Computed values

CrPS4, two-dimensional (2D) nanosheet by LDA => net spin moment 0.5 μB per atom